Simulation summary

A neutral aluminum vacancy defect (next to 6 Al, 2 Ru, 1 Ta and 3 Ti) in orthorhombic Ti2TaRuAl8 (Amm2, no. 38) (supercell size: 36 atoms) was studied in r2SCAN, where its density of electronic states g(E) within roughly 0.4 eV on either side of the Fermi level equals 0.471 states/eV per atom.

A neutral H interstitial in TiIrO4 (Cmmm) (24-atom cell) was studied in PBE, where its density of electronic states g(E) within roughly 0.4 eV on either side of the Fermi level equals 0.320 states/eV per atom.

Within PBE, NbSi5C6 (P3m1) is found to have a density of electronic states g(E) within roughly 0.4 eV on either side of the Fermi level of 0.197 states/eV per atom.

Within r2SCAN, a neutral silver-on-copper antisite (site 6 of 6) in monoclinic AuAg3Cu8Sn4 (Cm, no. 8) (supercell size: 32 atoms) is found to have a density of electronic states g(E) within roughly 0.4 eV on either side of the Fermi level of 0.273 states/eV per atom.